Computed values

When trigonal ordered W0.75Mo0.25SSe [P3m1] ((0001) in-plane biaxial strain of -2%) is calculated with GLLB-SC, the me* is 0.49 m0.
When orthorhombic ZrPN3 [Amm2] is calculated with GLLB-SC, the me* is 0.60 m0.
We ran DFT-r2SCAN on monoclinic SbAl5PAs5 [Cm] and found that its me* is 0.34 m0.
We ran DFT-PBEsol on tetragonal CuBS2 [I-42d] ((001) plane strained biaxially by +2.4%, remaining dimensions unchanged) and found that its me* is 0.44 m0.
When cubic Ca3PH3 [Pm-3m] (at the lattice parameters of Ca3PF3) is calculated with DFT-PBEsol, the me* is 0.63 m0.
We ran DFT-PBE on orthorhombic TaNb2VO10 [Amm2] (remark: doubtful) and found that its me* is 1.17 m0.
When In8HfSiO16 [P-1] (at 6 GPa) is calculated with DFT-PBEsol, the me* is 0.23 m0.
We ran DFT-PBE on Ba3Ti2SnO9 [P4/mmm] (at 4 GPa) and found that its me* is 0.65 m0.
When Mg3SeTe2 [I-4m2] is calculated with DFT-PBEsol, the me* is 0.19 m0.
When monoclinic ordered Y3Sc0.5In0.5N4 [C2/m] ((001) in-plane biaxial strain of +1%) is calculated with DFT-PBEsol, the me* is 0.28 m0.
We ran DFT-PBE on YScGaN3 [C2/m] (on the lattice of YScAlN3) and found that its me* is 0.35 m0.
When orthorhombic SrPbSn2O6 [Amm2] is calculated with DFT-PBE, the me* is 0.23 m0.
We ran DFT-PBE on monoclinic magnesium metatitanate [C2/m] ((001) in-plane biaxial strain of +2%) and found that its me* is 4.56 m0.
When LiInNF [R3m] is calculated with PBE+D3, the me* is 0.22 m0.
When monoclinic AgHgBiS3 [Cc] is calculated with AM05, the me* is 0.53 m0.
We ran DFT-PBEsol on RbYOSe [Pmm2] and found that its me* is 0.38 m0.